Task: estimate the rigid-ion Morse (force field) result for Sr2ZnO3 [P-3m1] (fixed Ca2ZnO3 cell).
Answer: elastic stiffness constant C44 130.1 GPa, ν (Hill average) 0.374, aggregate compressional wave velocity V_P 6.353 km s⁻¹, polycrystalline transverse sound velocity 2.848 km s⁻¹ and Θ_D (elastic) 417.2 K

Q: What does HSE give for SrMg2Hg2 [I4/mmm] ((100) in-plane biaxial strain of +0.8%) (remark: doubtful: the k-mesh, or the interpolation on it, may be too coarse)?
A: The E(ε) − E(0) is 0.790 meV/atom and the average of the two in-plane principal stresses (tension taken as positive) is 0.594 GPa.

Task: estimate the HISS result for ScBi3Fe2O9 [C2/m].
Answer: maximum local spin moment 4.157 μB

Task: estimate the r2SCAN+D3(BJ) result for ZrSnPtSe3Te3 [Cm] ((100) in-plane biaxial strain of +1.6%).
Answer: V/N 27.1 Å3/atom

Task: estimate the rSCAN result for Pt3C [P6322].
Answer: DOS near E_F (about ±0.2 eV) 0.520 states/eV per atom

Q: What does SevenNet-l3i5 (machine-learned potential) give for Hf4InC2Sb [P-6m2] (remark: without LO-TO splitting)?
A: The highest optical phonon frequency at Γ is 502 cm-1.

Q: What does r²SCAN give for FePtPdMn [I-4m2]?
A: The DOS near E_F (about ±0.2 eV) is 0.378 states/eV per atom, the average v_F is 4.427 10⁵ m/s, the electron spin polarization in an energy window around E_F is 24.02 % and the maximum local spin moment is 3.824 μB.

Task: estimate the HSE06+D3(BJ) result for C13H9NSe [P212121] (P = 2 GPa) (remark: without LO-TO splitting).
Answer: highest optical phonon frequency at Γ 3266 cm-1